{"compound": "polar orthorhombic (Pca21) ZrO2 with S on 1.56% of the anion sites", "system": "stress-free, Zr32O63S cell, single domain, axis 1 the long one and 3 along the polarization as counted from fluorite", "method": "DFT (r2SCAN)", "remark": "not checked against measurements", "piezoelectric tensor component e33 [C m⁻²]": -1.57, "piezoelectric tensor component e31 [C m⁻²]": -1.93, "piezoelectric tensor component e32 [C m⁻²]": -1.95, "piezoelectric tensor component e15 [C m⁻²]": -0.31, "piezoelectric tensor component e24 [C m⁻²]": 0.75}
{"compound": "La,H-codoped polar orthorhombic HfO2 (Pca2₁) with La on 6.25% of cation sites and H on 3.12% of anion sites", "system": "stress-free, one quasi-random Hf30La2O62H2 cell, single domain, axis 1 the long one and 3 along the polarization as counted from fluorite", "method": "DFT (LDA)", "remark": "not checked against measurements", "piezoelectric tensor component e33 [C m⁻²]": -1.52, "piezoelectric tensor component e31 [C m⁻²]": -1.30, "piezoelectric tensor component e32 [C m⁻²]": -1.34, "piezoelectric tensor component e15 [C m⁻²]": -0.17, "piezoelectric tensor component e24 [C m⁻²]": 0.62}
{"compound": "polar orthorhombic (Pca21) ZrO2 with La on 12.5% of the cation sites and W on 6.25% of the cation sites", "system": "stress-free, one quasi-random Zr26La4W2O64 cell, single domain, axis 1 the long one and 3 along the polarization as counted from fluorite", "method": "r²SCAN+rVV10", "remark": "not checked against measurements", "piezoelectric tensor component e33 [C m⁻²]": -2.06, "piezoelectric tensor component e31 [C m⁻²]": -2.11, "piezoelectric tensor component e32 [C m⁻²]": -1.52, "piezoelectric tensor component e15 [C m⁻²]": -0.22, "piezoelectric tensor component e24 [C m⁻²]": 0.69}
{"compound": "polar orthorhombic (Pca21) HfO2 with Sc on 6.25% of the cation sites and V on 6.25% of the cation sites", "system": "stress-free, one quasi-random Hf28Sc2V2O64 cell, single domain, axis 1 the long one and 3 along the polarization as counted from fluorite", "method": "r²SCAN+rVV10", "remark": "not checked against measurements", "piezoelectric tensor component e33 [C m⁻²]": -2.47, "piezoelectric tensor component e31 [C m⁻²]": -4.16, "piezoelectric tensor component e32 [C m⁻²]": -2.79, "piezoelectric tensor component e15 [C m⁻²]": -0.50, "piezoelectric tensor component e24 [C m⁻²]": 0.59}